compound; symmetry; method; remark; DFT-r2SCAN energy of side-by-side H2 dissociation products [eV]
beta-lead monoxide(100) surface; Pbcm; DFT (r2SCAN); on (100), next to O and Pb; 1.30